In the lab, SbI3 (R-3) shows a density of 4.85 g/cm³ (hexagonal, 297 K). Calculations on trigonal SbI3 with rev-vdW-DF2 yield a calculated density of 5.07 g/cm^3 and an energy above the convex hull of competing phases of -125 meV per atom.

As measured, TbO2H (P21/m) has a density of 6980 kg/m³, or 6.98 g/cm³ (monoclinic). Calculations on TbO2H [P21/m] with r2SCAN yield a calculated density of 7.12 g/cm^3 and an energy above the convex hull of competing phases of -27 meV per atom.

Calculations on Cr5InS8 [Cm] with r2SCAN yield a calculated density of 4.04 g/cm^3, an energy above the convex hull of competing phases of -2 meV per atom and a cohesive energy per atom of 4.09 eV/atom.

With r2SCAN+D4, we obtain for C3H4N2I [P-1] a calculated density of 2.37 g/cm^3 and an energy above the convex hull of competing phases of 277 meV per atom.

Calculations on CrMnS2Cl [Pnma] with r2SCAN yield a calculated density of 3.61 g/cm^3, an energy above the convex hull of competing phases of 81 meV per atom and a cohesive energy per atom of 3.96 eV/atom.

With r2SCAN+rVV10, we obtain for TaNaCl6 [P-31c] a calculated density of 3.39 g/cm^3, an energy above the convex hull of competing phases of 17 meV per atom and a cohesive energy per atom of 3.94 eV/atom.

Calculations on TaCuRb2S4 [Fddd] with r2SCAN yield a calculated density of 3.97 g/cm^3, an energy above the convex hull of competing phases of 6 meV per atom and a cohesive energy per atom of 4.42 eV/atom.

Calculations on Ta2FeB7 [R-3m] with r2SCAN yield a calculated density of 9.68 g/cm^3, an energy above the convex hull of competing phases of 110 meV per atom, a cohesive energy per atom of 6.82 eV/atom and an electronic DOS g(E_F) of 0.26 per eV per atom.

Measurements on S4N2 (phase not stated) find a density of 2.21 g/cm³. With r2SCAN+D4, we obtain for S4N2 [P42nm] a calculated density of 2.13 g/cm^3 and an energy above the convex hull of competing phases of 447 meV per atom.

With r2SCAN, we obtain for Cr4NbTi [F-43m] a calculated density of 7.15 g/cm^3, an energy above the convex hull of competing phases of 92 meV per atom, a cohesive energy per atom of 4.09 eV/atom and an electronic DOS g(E_F) of 0.55 per eV per atom.

With r2SCAN+U, we obtain for V2O3F4 [Cc] a calculated density of 2.77 g/cm^3 and an energy above the convex hull of competing phases of 29 meV per atom.

Calculations on GaMgSbTe [P3m1] with r2SCAN+rVV10 yield a calculated density of 4.62 g/cm^3, an energy above the convex hull of competing phases of 45 meV per atom and a cohesive energy per atom of 3.11 eV/atom.